Computed values

| formula | symmetry | system | theory | remark | result |
|---|---|---|---|---|---|
| gas-phase reaction As(NMe2)3 → AsH(NMe2)2 + MeN=CH2 | - | - | transition-state theory on CCSD(T)//PBE0-D3(BJ) | not checked against measurements | lg(k∞/s⁻¹) at T = 200 °C -22.0; lg(k∞/s⁻¹) at T = 300 °C -15.8; lg(k∞/s⁻¹) at T = 400 °C -11.4 |
| Ir_n (n = 3) on an α-cristobalite SiO2(101) slab carrying 4.9 surface Si-CH3 units per nm² | - | lowest-energy 3D or upright configuration | r²SCAN+rVV10 | - | minimum intra-cluster Ir-Ir bond length 2.36 Å; nearest-neighbour distance to surface H 1.81 Å; Q_Bader of the cluster -0.04 e; μ_spin(cluster), Hirshfeld 2.9 μ_B; energy to detach the cluster from the support with its shape held frozen (positive if bound) 1.99 eV |
| reaction [Fe(NO3)(H2O)5]²⁺ + NO3⁻ ⇌ [Fe(NO3)2(H2O)4]⁺ + H2O in aqueous solution | - | ligand, in any protonation state: nitrate | ωB97M-V/SMD//B3LYP-D4 with no outer waters | this method missed its lab check; the method's mean absolute error on like measurements is 8.1 log units | log10 of the association constant at 25 °C 1.8; ΔrG° at 25 °C -10.1 kJ mol⁻¹ |
| amorphous InGaZnO4 (a-InGaZnO4) | - | O atom (bonded to 3 In; to 3 In and 1 Zn without the defect; 3.64 Å from the defect) at an O vacancy (charge +2; the missing O was bonded to 2 In and 1 Zn; nearest metals In at 2.0 Å, In at 2.1 Å, Zn at 2.8 Å, Zn at 3.5 Å and Ga at 3.6 Å) | LAK on r²SCAN geometries | such values missed their lab check; a learned potential made the glass; includes a lasting rearrangement of the glass | nuclear quadrupole coupling constant C_Q of ¹⁷O 1.98 MHz |
| AlHCl_ads → AlH_ads + Cl_ads on aluminum-terminated Al3Ta(110) | - | - | RPBE//rev-vdW-DF2 | this method puts whole depositions too far uphill | reaction energy relative to isolated adsorbed species, without coadsorbate interactions 0.50 eV |
| aqueous cleavage of the Si-Si bond of Si(OSiH3)(SiH3)2-SiH3 (a cluster model of silicon under its native oxide) by F⁻ | - | 3 additional explicit water molecules, 1 M etchant, associative mechanism | LC-ωPBE-D3(BJ)/SMD//B3LYP-D4 | this method missed its lab check | Δ‡G at 25 °C (greatest increase from the reactants or any preceding local minimum) 108.9 kJ mol⁻¹; log10 k (Eyring, per bond, k in s⁻¹, 25 °C, 1 M etchant) -6.3 |
| Si(OEt)4 adsorbed on a free monolayer of MoS2 | - | coverage 0.72 per nm², intact | rev-vdW-DF2//r²SCAN+rVV10 | not checked against measurements | adsorption energy (negative if bound) -0.69 eV |
| gallium zinc oxide (amorphous, 1 Ga per 1 Zn) | - | Ga atom (bonded to 4 O; 2.59 Å from the defect) at interstitial H (charge -1; as H on metal; nearest metals Zn at 1.6 Å, Ga at 2.6 Å, Zn at 2.6 Å, Zn at 3.0 Å and Ga at 3.1 Å) | LAK on r²SCAN geometries | such values missed their lab check; a learned potential made the glass; usually not the lowest form at this charge; the sign means little, as η is near 1 | nuclear quadrupole coupling constant C_Q of ⁷¹Ga -10.6 MHz |
| dissociation of H from adsorbed SiHOC(CH3)(CHC(CH3)(O)), leaving SiOC(CH3)(CHC(CH3)(O))* with H* also adsorbed, at Rh(211) | - | - | optB88-vdW//rev-vdW-DF2 | not checked against measurements; a bond is so stretched that an adsorbate may be little more than its pieces | reaction energy relative to isolated adsorbed species, without coadsorbate interactions -1.06 eV |
| attack of H3PO4(aq) that breaks the Si–N bond of Si(NH2)2F-NH2 (a cluster representing silicon nitride) | - | 3 additional explicit water molecules, 1 M etchant, associative mechanism | LC-ωPBE-D3(BJ)/SMD//B3LYP-D4 | this method missed its lab check; the change with temperature is unreliable; ωB97M-V's Si-N barriers are far below those from measured etch rates | log10 k (Eyring, per bond, k in s⁻¹, 80 °C, 1 M etchant) 5.7; log10 k (Eyring, per bond, k in s⁻¹, 160 °C, 1 M etchant) 7.3 |
| the gas-phase reaction AlH2Et → AlH2 + Et | - | - | a collision-limit estimate on ωB97M(2)//PBE0-D3(BJ) | not checked against measurements | upper-limit estimate of log10(k∞ / s⁻¹) at T = 200 °C -17.3; upper-limit estimate of log10(k∞ / s⁻¹) at T = 300 °C -11.0; upper-limit estimate of log10(k∞ / s⁻¹) at T = 400 °C -6.6 |
| gas-phase reaction InH2(OMe) → InH3 + HCHO | - | - | PBE0-D3(BJ) | not checked against measurements; the saddle lies below the separated products | ΔH^‡(298 K), single step 119.9 kJ mol⁻¹; ΔS^‡ for one step at 298 K, 1 bar -9 J/(mol K) |
| alpha-Al2O3 | R-3c | Cd on Al's site, net spin 1 μB at charge 0 and 0 μB at charge -1 | HISS | such barriers missed their lab check, and real ones can be far lower | non-radiative hole-capture barrier by Marcus theory, starting from charge state -1 0.03 eV |
| bixbyite indium oxide | - | Zr_In defect, In(C2) site, q = +1 | DFT-HSE06 | - | minimum principal value of the onsite force-constant tensor Φii of the zirconium atom 21.2 eV/Å²; middle eigenvalue of the on-site force-constant matrix of Zr 23.0 eV/Å²; on-site force constant of Zr along the stiffest direction 23.2 eV/Å² |
| orthorhombic Al2 Ni1 Y1 | Cmcm | structure optimized with r2SCAN, axes chosen so that b > c > a | HSE06 + Boltzmann transport with a constant relaxation time | the same calculation in r2SCAN missed its lab check on Hall coefficients for a constant mean free path; a component's sign depends on the scattering that is assumed; so anisotropic that a polycrystal's value can lie far from the mean | ordinary low-field Hall coefficient RH for B ∥ a at 295 K (negative for electrons) -0.057 ×10⁻¹⁰ m³/C; normal Hall coefficient at 295 K (low field along b, negative for n-type conduction) 3.06 ×10⁻¹⁰ m³/C; weak-field ordinary Hall constant at 295 K for a c-axis field (positive if hole-like) 3.29 ×10⁻¹⁰ m³/C; ordinary RH at 295 K (low-field limit, directional average, negative if electron-like) 2.10 ×10⁻¹⁰ m³/C |
| Cl2 on the Si(100)-(2×1):F surface, one F on every dimer atom | - | intact molecule, surface coverage 0.85 nm^-2 | RPBE-D3//r²SCAN+rVV10 | not checked against measurements; at best metastable, as a reacted form is lower in r2SCAN+rVV10 | adsorption energy (negative if bound) -0.14 eV |
| Si vacancy with added 2 H near the interface of Si3N4 on Si(001) | - | d_int = 3.8 Å (in Si, from interface #1) | DFT-r2SCAN | one site in one model; not checked against measurements | total detachment energy of 2 H to free atoms at unchanged charge state +1 5.98 eV |
| single gas-phase pair of neutral Zn and Te atoms | - | for the lowest-energy unrestricted determinant found | scalar-relativistic r²SCAN | - | N↑ − N↓ at 0.3 Å separation 0.00; N↑ − N↓ at 0.35 Å separation 2; N↑ − N↓ at 0.5 Å separation 2; N↑ − N↓ at 0.6 Å separation 2; N↑ − N↓ at 0.7 Å separation 2; N↑ − N↓ at 0.8 Å separation 0.00 |
| indium gallium oxide (amorphous, 1 In per 1 Ga) | - | Ga atom (bonded to 4 O; 2.88 Å from the defect) at an O vacancy holding one H (charge -1; as H on metal; the missing O was bonded to 1 In and 2 Ga; nearest metals In at 1.5 Å, Ga at 1.7 Å, Ga at 2.7 Å, Ga at 3.5 Å and In at 3.7 Å) | HSE06 on r²SCAN geometries | such values missed their lab check; a learned potential made the glass; metals trap two of the electrons, and in HSE06 such forms are almost never as stable as charge +1 | nuclear quadrupole coupling constant C_Q of ⁷¹Ga 32.3 MHz |
| an O vacancy near the interface of amorphous SiO2 on β-Ga2O3(-201) | - | 1.4 Å into the amorphous SiO2 from interface 1, at a site bonded to 2 Si | DFT-HSE06 | one site in one model | net spin magnetic moment in charge state +2 0.00 μ_B; shortest Si–Si internuclear distance across the vacancy with defect charge q = +2 6.10 Å |
| gas-phase ion-pair formation e⁻ + Ir(C5Me5)(C2H4)2 → Ir(C5Me5)(C2H4)⁻ + C2H4⁺ + e⁻ | - | - | r²SCAN-D4//ωB97X-D3(BJ) | not checked against measurements | thermodynamic threshold energy at 0 K 11.61 eV |
| beta-Si3N4 | P63/m | S on N's site, on the N site with 3 Si neighbours at a mean 1.73 Å, net spin 0 μB at charge +1 and 1 μB at charge 0 | DFT-r2SCAN | one charge is never the lowest (negative U); one vibration describes it poorly; from an extrapolated curve; such values missed their lab check | S (q = 0, from the q = +1 geometry) 53 |
| CO* dissociation to C* and O* on RuAl(100) terminated by Al | - | - | rev-vdW-DF2 | not checked against measurements | reaction energy relative to isolated adsorbed species, without coadsorbate interactions -0.47 eV |
| monoclinic (P21/c) HfO2 with N on 9.38% of the anion sites and compensating vacancies on 4.69% of the O sites | - | stress-free, Hf32O55N6 cell | DFT (LDA) | not checked against measurements | orientationally averaged ε∞ 5.25 |